Simulation summary

| crystal | system | method | remark | result |
|---|---|---|---|---|
| β-Si3N4(0001) (surface coverage per nm²: 6.0 Cl, 6.0 NH) | reaction Cl* + Hf(NEtMe)4 → NEtMe* + HfCl(NEtMe)3 (Hf(NEtMe)4 = tetrakis(ethylmethylamido)hafnium), 1.50 nm² cell, gas at 10 Pa | transition-state theory on optB88-vdW//r2SCAN+rVV10 | r2SCAN+rVV10 missed its lab check on sticking probabilities | Arrhenius Ea of the reaction from the adsorbed state at 250 °C 2.44 eV; common logarithm of the forward reaction rate coefficient (per second, from the adsorbed state) at 250 °C -15.2; decadic logarithm of the reverse reaction rate constant, k in s⁻¹, at 250 °C -20.8; log10 of the reactive sticking coefficient at 250 °C -26.2 |
| amorphous HfO2 film surface with an areal OH density of 6.7/nm² | reaction [C6H6N]* + ZrCl4 → Cl* + [C6H6N]ZrCl3 at a full inhibitor layer of aniline (bound by aniline + OH* → C6H6N* + H2O; 4.2 per nm²), 1.19 nm² cell | r2SCAN+rVV10 | one patch of a glass that a learned potential made | reacting Zr···N separation at the transition state 3.16 Å; reacting Cl···Hf separation at the transition state 2.78 Å; reacting Zr···Cl separation at the transition state 2.50 Å; reacting N···Hf separation at the transition state 2.31 Å |
| bare TiN(100) | tricarbonyl(1,3-cyclohexadiene)ruthenium adsorbed on a full inhibitor layer of trimethoxy(propyl)silane (bound by Si(nPr)(OMe)3 → SiC5H13O2* + CH3O*; 1.7 per nm²), 1.78 nm² cell | rev-vdW-DF2//r2SCAN+rVV10 | not checked against measurements | adsorption energy of the intact molecule, negative when bound -0.44 eV |
| hydroxylated monoclinic ZrO2(-111), with 4.5 bridging OH per nm² | reaction O-H* + HfCp2Cl2 → O-Hf(C5H5)Cl2* + CpH (HfCp2Cl2 = dichlorobis(cyclopentadienyl)hafnium), 1.33 nm² cell, gas at 10 Pa | transition-state theory on optB88-vdW//r2SCAN+rVV10 | r2SCAN+rVV10 missed its lab check on sticking probabilities; a higher saddle may lie on the way; a lower path may exist; includes a rearrangement of the surface; other bonds change too | Arrhenius Ea of the reaction from the adsorbed state at 250 °C 0.97 eV; common logarithm of the forward reaction rate coefficient (per second, from the adsorbed state) at 250 °C 4.3 |
| pristine W-terminated WC(0001) surface | reaction Ru(tmm)(CO)3 → C7H5O3Ru* + H* (by C-H scission; Ru(tmm)(CO)3 = tricarbonyl(trimethylenemethane)ruthenium), 0.88 nm² cell, gas at 10 Pa | transition-state theory on rev-vdW-DF2//r2SCAN+rVV10 | this method missed its lab check on sticking probabilities; with estimated vibrations | decadic logarithm of the reverse reaction rate constant, k in s⁻¹, at 250 °C 3.6; log10 of the reactive sticking coefficient at 250 °C 0.0 |
| amorphous SiO2 film surface with an areal OH density of 4.1/nm² | SiH2I2 adsorbed on a full inhibitor layer of (dimethylamino)trimethylsilane (bound by SiMe3(NMe2) + H* → SiC3H9* + C2H7N; 2.8 per nm²), less one molecule per cell,, 1.45 nm² cell, gas at 10 Pa | transition-state theory on HSE06-D3(BJ)//r2SCAN+rVV10 | not checked against measurements; one patch of a glass that a learned potential made; the slab has a lower form; with estimated vibrations | log10 of the equilibrium fractional coverage by the intact molecule at 400 °C, ignoring reactions -8.6 |
| clean W(110) | reaction [C4H9S]* + HfI4 → I* + [C4H9S]HfI3 at a full inhibitor layer of butanethiol (bound by BuSH → C4H9S* + ½ H2; 6.1 per nm²), less one molecule per cell,, 1.48 nm² cell, gas at 10 Pa | transition-state theory on rev-vdW-DF2//r2SCAN+rVV10 | not checked against measurements; from a constrained structure, not a true saddle; the reference layer relaxed to a lower form; the top may be a constrained point on the way into the layer; with estimated vibrations | log10 of the net rate per site in s⁻¹ at 150 °C, ignoring competing reactions -26.9; log10 of the net rate per site in s⁻¹ at 250 °C, ignoring competing reactions -22.1; log10 of the net rate per site in s⁻¹ at 350 °C, ignoring competing reactions -18.8 |
| clean Cu(100) | reaction C5H14NSi* → CH2* + C4H12NSi* at a full inhibitor layer of (dimethylamino)trimethylsilane (bound by SiMe3(NMe2) → SiC5H14N* + ½ H2; 2.0 per nm²), 1.01 nm² cell | rev-vdW-DF2//r2SCAN+rVV10 | r2SCAN+rVV10 missed its lab check on layers' densities and losses; the products may lie far above their lowest places | reaction energy to the adsorbed products 1.00 eV |
| clean Ru(0001) | reaction C3H7ClSi* → C3H7* + ClSi* at a full inhibitor layer of trichloro(propyl)silane (bound by Si(nPr)Cl3 → SiC3H7Cl* + 2 Cl*; 1.3 per nm²), 1.57 nm² cell | transition-state theory on rev-vdW-DF2//r2SCAN+rVV10 | r2SCAN+rVV10 missed its lab check on layers' densities and losses; a higher saddle may lie on the way; an unconfirmed saddle; the product can fall back, so it assumes a further step that takes 1 s; the products may lie far above their lowest places; with estimated vibrations | log10 of the net rate per site in s⁻¹ at 150 °C, ignoring competing reactions -3.2; log10 of the net rate per site in s⁻¹ at 250 °C, ignoring competing reactions -2.6; log10 of the net rate per site in s⁻¹ at 350 °C, ignoring competing reactions -2.2; log10 of the net rate per site in s⁻¹ at 450 °C, ignoring competing reactions -1.9 |
| amorphous Al2O3 film surface with an areal OH density of 7.2/nm² | reaction [C5H7O2]* + Hf(NMe2)4 → NMe2* + [C5H7O2]Hf(NMe2)3* (Hf(NMe2)4 = tetrakis(dimethylamido)hafnium) at a full inhibitor layer of acetylacetone (enol) (bound by Hacac + OH* → C5H7O2* + H2O; 3.6 per nm²), 1.11 nm² cell | optB88-vdW//r2SCAN+rVV10 | not checked against measurements; from a constrained structure, not a true saddle; one patch of a glass that a learned potential made; the slab has a lower form; the top may be a constrained point on the way into the layer | ETS relative to the separated reactants 1.26 eV |
| fully H-covered 4H-SiC(0001) with one adatom on each top Si site | reaction Si-H* + RuO4 → Si-(RuO4·H)*, 0.98 nm² cell | r2SCAN+rVV10 | on the hexagonally stacked one of this polytype's two terraces | ZPE correction to ETS (reference: separated reactants) -0.06 eV |
| amorphous MoO3 with 4.1 OH per nm² (a model of molybdenum's native oxide), carrying the product of O-H* + Ru(C6H6)(chd) → O-Ru(C6H6)(chd·H)* | H2 adsorbed, 1.46 nm² cell, gas at 10 Pa | transition-state theory on r2SCAN+rVV10 | not checked against measurements; one patch of a glass that a learned potential made; the precursor's own reaction is doubtful | log10 of the equilibrium fractional coverage by the intact molecule at 250 °C, ignoring reactions -8.1 |
| bare (100)-oriented Ge surface reconstructed into a p(2×2) pattern of tilted dimers | reaction Si3H8 → Si2H5* + SiH3*, 1.28 nm² cell | optB88-vdW//r2SCAN+rVV10 | r2SCAN+rVV10 missed its lab check on barriers; a lower path may exist | reaction barrier from the adsorbed state 0.95 eV; ETS relative to the separated reactants 0.27 eV |
| bare WC(0001), ending in W versus amorphous Si3N4 with 4.3 NH2 and 4.3 NH per nm² | initial uptake of MoF6 with no inhibitor, precursor at 10 Pa | transition-state theory on optB88-vdW//r2SCAN+rVV10 (no better than guessing on published processes) | r2SCAN+rVV10 missed its lab check on sticking probabilities; first steps on ideal surfaces, not a film's selectivity; one patch of a glass that a learned potential made; the slab has a lower form; this approach missed its lab check on selectivity; uptake on WC(0001) may be too high | log₁₀ of the uptake selectivity ratio, WC(0001) over Si3N4, at 250 °C 0.5; log₁₀ of the uptake selectivity ratio, WC(0001) over Si3N4, at 400 °C 1.8 |
| Si(110) slab with one H adsorbed on each Si atom of the top layer | reaction Si-H* + MoOCl4 → Si-MoOCl3* + HCl, 1.25 nm² cell, gas at 10 Pa | transition-state theory on rev-vdW-DF2//r2SCAN+rVV10 | not checked against measurements | activation energy from the local Arrhenius slope for gaseous product desorption at 250 °C 0.13 eV; common logarithm of k_des in s⁻¹ for the volatile product at 250 °C 12.9 |
| disordered RuO2 layer on Ru(0001), with 3.8 OH per nm² (a model of ruthenium's native oxide) | reaction O-H* + Hf(NMe2)4 → O-Hf(NMe2)3* + HNMe2 (Hf(NMe2)4 = tetrakis(dimethylamido)hafnium) at a full inhibitor layer of pyridine (bound by pyridine → pyridine*; 1.9 per nm²), less one molecule per cell,, 1.57 nm² cell | r2SCAN+rVV10 | not checked against measurements; one patch of a glass that a learned potential made | energy change of reaction from isolated reactants to adsorbed products -3.12 eV; reaction energy between isolated reactants and isolated products -2.65 eV |